r2SCAN meta-GGA gives SrAu2Ge2 in I4/mmm a mean Sr on-site force constant of 60 N/m, a mean Au on-site force constant of 57 N/m and a mean Ge on-site force constant of 102 N/m.

r2SCAN+U gives Ca2NiTeO6 in P21/c (T = 300 K) a cubic force at classical thermal amplitudes (% of harmonic) of 14, a four-phonon scattering as a percentage of all scattering of heat-carrying phonons of 8 and a percentage contribution of tunneling to thermal conductivity of 8.

r2SCAN meta-GGA gives LaFe2P2 in I4/mmm an atomic volume of 16.9 Å³ per atom.

PBEsol+SOC predicts that LaAuIn in P-62m has a λ of 0.26, a share of the total EPC constant due to the three lowest-frequency phonon branches of 28 %, a superconducting transition temperature of 0.00 K, a Tc (anisotropic) of 0.00 K, a Sommerfeld constant γ including the electron-phonon factor (1 + λ) of 4.0 mJ/(K² mol of formula units) and a spin-summed Fermi-level DOS of 0.45 per eV per atom.

r2SCAN+rVV10 predicts that SbS in P-3m1 (remark: has imaginary modes) has a lowest phonon frequency ω_min (imaginary shown as negative) of -75 cm^-1.

r2SCAN meta-GGA predicts that perovskite SrIrO3 in Pnma (at 300 K) has a median mean free path (MFP) of heat-conducting phonons of 19 nm, a median phonon group velocity (heat-carrying modes) of 2.6 km s⁻¹ and a κ-weighted median phonon relaxation time of 6.3 ps.

r2SCAN+SOC predicts that holes in Sr3BiAs in Pmmn (remark: The undoped crystal's own electrons and holes change the coefficient by 10 μV/K or more up to 10¹⁹ per cm³ at 900 K, and the second set's often at heavier doping and lower temperature too. Those values hang on the gap, and on giving electrons and holes the same relaxation time. r2SCAN usually makes a gap too narrow. HSE06 gives these bands a gap of 0.89 eV) has a maximum power factor divided by relaxation time at 600 K with a Seebeck coefficient magnitude of at least 100 μV/K of 8.5 ×10¹⁰ W/(m K² s).

r2SCAN meta-GGA gives CaIn2P2 in P63/mmc (T = 300 K) a frequency at which the normalised accumulated lattice thermal conductivity for 100 nm crystallites reaches 50% of 67 cm^-1 and a frequency at which the normalised accumulated lattice thermal conductivity for 100 nm crystallites reaches 90% of 178 cm^-1.

HSE06+SOC gives electrons in Nb2Se9 in P-1 a Seebeck coefficient at 300 K and a carrier concentration of 1e+18 cm⁻³ of -611 μV K⁻¹, a Seebeck coefficient at 300 K and a carrier concentration of 1e+19 cm⁻³ of -414 μV K⁻¹, a Seebeck coefficient at 300 K and a carrier concentration of 1e+20 cm⁻³ of -223 μV K⁻¹ and a Seebeck coefficient at 300 K and a carrier concentration of 1e+21 cm⁻³ of -72 μV K⁻¹.

r2SCAN+rVV10 gives HgBeTe2 in Pna21 an energy above hull (E_hull) of 14 meV/atom, a cohesive energy of 2.71 eV atom⁻¹, a crystal density of 6.97 g/cc and an E_form (SOC) of -0.300 eV atom⁻¹.

r2SCAN+rVV10 gives C8H8Br2CoN4 in I4122 a mean Co on-site force constant of 129 N/m, a mean C on-site force constant of 832 N/m, a mean N on-site force constant of 627 N/m, a mean H on-site force constant of 234 N/m and a mean Br on-site force constant of 51 N/m.

r2SCAN meta-GGA gives B8O in Pm (T = 600 K) a frequency at which the normalised accumulated lattice thermal conductivity for 100 nm crystallites reaches 50% of 217 cm^-1 and a frequency at which the normalised accumulated lattice thermal conductivity for 100 nm crystallites reaches 90% of 463 cm^-1.

r2SCAN+SOC gives electrons as charge carriers in cubic GaSb (remark: The undoped crystal's own electrons and holes change the coefficient by 10 μV/K or more up to 10¹⁸ per cm³ at 600 K and up to 10¹⁹ at 900 K, and the second set's often at heavier doping and lower temperature too. Those values hang on the gap, and on giving electrons and holes the same relaxation time. r2SCAN usually makes a gap too narrow. HSE06 gives these bands a gap of 0.66 eV) a max. power factor/τ (T = 300 K) of 13 ×10¹⁰ W/(m K² s), a max. power factor/τ (T = 600 K) of 41 ×10¹⁰ W/(m K² s) and a max. power factor/τ (T = 900 K) of 91 ×10¹⁰ W/(m K² s).

HSE06+SOC predicts that mobile holes (h⁺) in Na2BaMg(PO4)2 in P-3 has a Seebeck coefficient at 900 K and a carrier concentration of 1e+18 cm⁻³ of 861 μV K⁻¹, a Seebeck coefficient at 900 K and a carrier concentration of 1e+19 cm⁻³ of 663 μV K⁻¹, a Seebeck coefficient at 900 K and a carrier concentration of 1e+20 cm⁻³ of 464 μV K⁻¹ and a Seebeck coefficient at 900 K and a carrier concentration of 1e+21 cm⁻³ of 265 μV K⁻¹.

r2SCAN meta-GGA predicts that wurtz-kesterite Li2ZnGeSe4 has a specific heat at constant volume at 298 K of 0.390 J/(g K).

r2SCAN meta-GGA predicts that scheelite-type BaMoO4 in I41/a has a max. polar LO freq. of 912 cm^-1.